DFT results

Formula	System	Method	Shortest Si-W distance [Å]	Shortest Si-Si distance [Å]	Bader charge of the Si solute [e]	Expansion normal to the boundary, relative to the clean one [Å]
Si solute at the bcc W Σ3 (110) twist boundary	substituting for W, 4.69 solute atoms per nm²	r²SCAN	2.61	2.74	-0.41	-0.12